Simulation summary

Task: estimate the ωB97X-D3(BJ) result for the reactant complex of the gas-phase protolysis MoO2Cl2 + HN(CH3)2 → MoO2(N(CH3)2)Cl + HCl (singlet).
Answer: d(H–Cl) for the bond formed by the reaction 2.62 Å and H-Cl Mayer bond order (bond formed by the reaction) 0.00

Q: What does PBE0-D3(BJ)//ωB97X-D3(BJ) give for the gas-phase dissociative electron attachment e⁻ + SbMe2(NHMe) → SbMe(NHMe)⁻ + CH3 (remark: not checked against measurements)?
A: The minimum energy thermochemically required for the reaction at 0 K is 1.59 eV.

Q: What does r2SCAN+rVV10 give for a free-standing (001) film of 4 cation layers cut from tetragonal (P42/nmc) ZrO2 (indexed on a 3.6 × 3.6 × 5.2 Å cell, bare) (remark: this method missed its lab check)?
A: The interlayer relaxation between cation layers 1 and 2 relative to the bulk (numbered from the surface, averaged over both faces) is 1.9 % and the interlayer relaxation between cation layers 2 and 3 relative to the bulk (numbered from the surface, averaged over both faces) is 1.5 %.

Q: What does transition-state theory on r2SCAN+rVV10 give for one H2O molecule in a-Si:H with C_H = 10 at.% (simulation cell: H12Si108) (remark: not checked against measurements; a learned potential made the glass; may hold only below about 10^4 Pa; for the intact gas, which may also react with the glass; uncertain by an order of magnitude or more; a real film may be far more permeable; in some cells the gas is partly an ion, which semilocal DFT favours, or a lower path may be missing, or what the saddle joins is unconfirmed, or one of the path's saddles is unconfirmed, so the barrier may be too low)?
A: The lg P at 25 °C (permeability P in mol/(m·s·Pa), dilute permeant, median over 5 cells) is -59.9.

Task: estimate the DFT-r2SCAN result for the CsCl-type RuAl(110) / 7.9 B atoms per nm² / CsCl-type RuAl(110) junction (listed from the bottom up, close-packed rows parallel) (remark: an idealized interface).
Answer: σ_Bader(B) -2.8 e/nm²

Q: What does ωB97M-V//ωB97X-D3(BJ) give for the gas-phase dissociation GeH(OMe)3⁻ → GeH(OMe)2⁻ + OCH3 (remark: not checked against measurements; the ion is at best metastable)?
A: The dissociation energy at 0 K is 1.41 eV.

Task: estimate the transition-state theory on rev-vdW-DF2//r2SCAN+rVV10 result for (1-ethyl-1,4-cyclohexadiene)(ethylbenzene)ruthenium adsorbed on a full inhibitor layer of (dimethylamino)trimethylsilane (bound by SiMe3(NMe2) + H* → SiC3H9* + C2H7N; 2.8 per nm²) on amorphous SiO2 with 4.1×10¹⁴ OH/cm² (1.45 nm² cell, gas at 10 Pa) (remark: not checked against measurements; crowded by its periodic images; one patch of a glass that a learned potential made; the slab has a lower form; with estimated vibrations).
Answer: log10 of the equilibrium site occupancy (fraction of sites) by the intact molecule at 250 °C, neglecting reactions -10.3

Task: estimate the transition-state theory on r2SCAN+rVV10 result for the reaction SiH(NMe2)3 → Si(NMe2)3* + H* (SiH(NMe2)3 = tris(dimethylamino)silane) at a full inhibitor layer of (dimethylamino)trimethylsilane (bound by SiMe3(NMe2) → SiC5H14N* + ½ H2; 1.9 per nm²) on clean Ru(0001) (1.57 nm² cell, gas at 10 Pa) (remark: not checked against measurements; from a constrained structure, not a true saddle; the inhibitors move aside, over an unknown barrier; the top may be a constrained point on the way into the layer; with estimated vibrations).
Answer: Arrhenius activation energy at 250 °C, relative to the adsorbed state 0.83 eV, lg(A/s⁻¹) for the forward reaction of the adsorbed reactant, T = 250 °C 12.1, common logarithm of the forward reaction rate coefficient (per second, from the adsorbed state) at 250 °C 4.0, log10 of the reverse rate constant in s⁻¹ at 250 °C -2.5 and log10 of the reaction probability at 250 °C -9.8

Q: What does ωB97M-V//ωB97X-D3(BJ) give for gaseous AlCl2(NH3) (name: amminedichloroaluminium)?
A: The Al 3s contribution to the orbital from which the electron is removed in vertical ionisation is 40 %, the Al 3p contribution to the orbital from which the electron is removed in vertical ionisation is 27 %, the Cl 3p contribution to the orbital from which the electron is removed in vertical ionisation is 19 %, the residual weight of the vertically ionized orbital after projecting out the occupied free-atom shells is 8 % and the rms radius of the hole orbital for vertical ionization is 1.9 Å.

Q: What does DFT-r2SCAN give for a Zn atom (bonded to 4 O; 2.61 Å from the defect) at interstitial H (charge -1; as H on metal; nearest metals Zn at 1.7 Å, Zn at 1.7 Å, Zn at 2.6 Å, Zn at 2.8 Å and Zn at 3.3 Å) in amorphous InGaZnO4 (remark: such values missed their lab check; a learned potential made the glass; usually not the lowest form at this charge; includes a lasting rearrangement of the glass; the sign means little, as η is near 1)?
A: The ⁶⁷Zn NMR quadrupolar coupling parameter C_Q is -10.4 MHz and the quadrupolar asymmetry is 0.92.

Q: What does a collision-limit estimate on PBE0-D3(BJ) give for the gas-phase reaction YFCl2 → YCl2 + F (remark: not checked against measurements)?
A: The log10(k∞,max/s⁻¹) at 200 °C is -54.4, the log10(k∞,max/s⁻¹) at 300 °C is -42.0 and the log10(k∞,max/s⁻¹) at 400 °C is -33.2.

Q: What does vdW-DF2 give for EtI adsorbed on TiN(111), with a full layer of NH in the places of the next N (coverage 1.08 per nm², intact) (remark: not checked against measurements; an idealized termination)?
A: The adsorption energy, negative when adsorption is favourable is -0.39 eV.